1. ZnVO3 (space group C2/c), no spin: SOGGA DOS near E_F (about ±0.4 eV) 0.660 states/eV per atom
2. trigonal ordered Hf1.5Ti0.5CS (space group P-3m1), (0001) biaxial strain, ε = +2.4%: OFR2 (remark: doubtful: the average over energy may be far from the value at the Fermi level itself, and can even change the other way) DOS near E_F (about ±0.4 eV) 0.252 states/eV per atom